First-principles data

According to MACE-MPA-0 (machine-learned potential), GeSiO4 (Cmmm) (on the lattice of SnSiO4) has a lowest optical phonon frequency at Γ (imaginary shown as negative) of 104.2 cm^-1.

At the MACE-MPA-0 (machine-learned potential) level, cubic La2CuTiO6 (Fm-3m, cubic) shows a lowest optical phonon frequency at Γ (imaginary shown as negative) of -245.1 cm^-1.

At the DFT-LDA level, rhombohedral carbon (C) (R-3m, rhombohedral) (+1% (0001) biaxial strain) shows a lowest optical phonon frequency at Γ (imaginary shown as negative) of 17.89 cm^-1.

At the PET-OMAD-S (machine-learned potential) level, tetragonal KAg2TaS4 (I-42m, tetragonal) (remark: doubtful: it relaxed to a cell whose proportions differ from the given one's by over 8%) shows a lowest optical phonon frequency at Γ (imaginary shown as negative) of -41.01 cm^-1.

At the optB88-vdW level, cubic tungsten(VI) sulfide (WS3) (Pm-3m, cubic) (under biaxial strain of +2.4% in the (111) plane, other dimensions fixed) (remark: doubtful) shows a lowest optical phonon frequency at Γ (imaginary shown as negative) of -93.36 cm^-1.

At the r2SCAN meta-GGA level, a 2D form of ordered In0.75Ga0.25Se0.75S0.25 (biaxial strain ε∥ = -0.75%) shows a lowest optical phonon frequency at Γ (imaginary shown as negative) of 44.06 cm^-1.

At the PET-OMat-S+D3(BJ) (machine-learned potential) level, CuPt-ordered Ga0.5Al0.5As (uniaxially strained by +1.5% along [0001]) shows a lowest optical phonon frequency at Γ (imaginary shown as negative) of 62.12 cm^-1.

According to DFT (PBEsol), wurtzite AlP (P63mc) has a lowest optical phonon frequency at Γ (imaginary shown as negative) of 99.09 cm^-1, a direction-averaged optical dielectric constant of 8.407, a static refractive index n(0) averaged over directions of 2.900 and a refractive index difference ne − no of 0.065. In experiments on AlP (F-43m), the electronic permittivity is 7.54. In experiments on AlP (zinc-blende, F-43m), the refractive index is 2.99 (at 500 nm).